Simulation summary

| Compound | System | Method | Remark | Distance from the projectile to its nearest atom (at 74.1 fs) [Å] | Distance from the projectile to its nearest atom (at 159.6 fs) [Å] | Distance from the projectile to its nearest atom (at 321.6 fs) [Å] | Distance from the projectile to its nearest atom (at 474.6 fs) [Å] | Distance from the projectile to its nearest atom (at 582.6 fs) [Å] |
|---|---|---|---|---|---|---|---|---|
| initially bare Si(100), with buckled dimers (p(2×2)), after adding 10.2 Cl per nm² | one impact of a neutral 25 eV Xe atom, incident along the normal, on a line that passes 1.55 Å from Cl 0.7 Å below the top and 1.81 Å from Cl 1.9 Å below the top, slab at 0 K, depths below the host's highest atom, negative above it | r2SCAN molecular dynamics | one trajectory, not a mean | 2.37 | 2.69 | 2.92 | 3.31 | 4.16 |